DFT results

1. CaSrNCl in R3m: PBE static dielectric constant 15.4
2. barium titanate (BaTiO3) in P4mm, same cell size and shape as PbTiO3: revPBE+U static dielectric constant 29.4; vs measured: unstrained BaTiO3 (perovskite, P4mm): static permittivity 1700 (ceramic)